Simulation summary

Calculations on polar orthorhombic (Pca21) HfO2 with Nd on 6.25% of the cation sites and compensating vacancies on 1.56% of the O sites ((111) film at +2% biaxial strain, one quasi-random Hf30Nd2O63 cell) with r2SCAN+rVV10 yield a ⟨Z*⟩ of Nd of 4.13 e, a ⟨Z*⟩ of Hf of 5.18 e and a ⟨Z*⟩ of O of -2.60 e.
With r2SCAN+rVV10, we obtain for monoclinic (P21/c) Hf0.5Zr0.5O2 with Nd on 18.8% of the cation sites and compensating vacancies on 4.69% of the O sites (stress-free, one quasi-random Hf13Zr13Nd6O61 cell) (remark: a more distorted form of the stress-free monoclinic phase is lower) a ⟨Z*⟩ of Nd of 4.07 e, a ⟨Z*⟩ of Hf of 5.15 e, a ⟨Z*⟩ of Zr of 5.14 e and a ⟨Z*⟩ of O of -2.59 e.
With r2SCAN+rVV10, we obtain for HfO₂:Nd (6.25 cat%) in the monoclinic P21/c phase with compensating V_O on 1.56% of sites (zero pressure, one Hf₃₀Nd₂O₆₃ SQS) a ⟨Z*⟩ of Nd of 4.13 e, a ⟨Z*⟩ of Hf of 5.11 e and a ⟨Z*⟩ of O of -2.57 e.
Calculations on ZrO₂ in the tetragonal P42/nmc structure with Nd replacing 12.5% of the cations, charge-balanced by vacancies on 3.12% of the O sites (zero pressure, one Zr₂₈Nd₄O₆₂ SQS) with r2SCAN+rVV10 yield a ⟨Z*⟩ of Nd of 4.17 e, a ⟨Z*⟩ of Zr of 5.40 e and a ⟨Z*⟩ of O of -2.71 e.
With r2SCAN+rVV10, we obtain for ZrO₂ in the tetragonal P42/nmc structure with Nd replacing 18.8% of the cations, charge-balanced by vacancies on 4.69% of the O sites (zero pressure, one Zr₂₆Nd₆O₆₁ SQS) (remark: the tetragonal cell is distorted, and is tetragonal only on average; nearer to cubic than to tetragonal) a ⟨Z*⟩ of Nd of 4.15 e, a ⟨Z*⟩ of Zr of 5.40 e and a ⟨Z*⟩ of O of -2.71 e.
With r2SCAN+rVV10, we obtain for HfO₂ in the tetragonal P42/nmc structure with Nd replacing 12.5% of the cations, charge-balanced by vacancies on 3.12% of the O sites (zero pressure, one Hf₂₈Nd₄O₆₂ SQS) (remark: the tetragonal cell is distorted, and is tetragonal only on average; the cell is held, and may deform if free) a ⟨Z*⟩ of Nd of 4.15 e, a ⟨Z*⟩ of Hf of 5.22 e and a ⟨Z*⟩ of O of -2.62 e.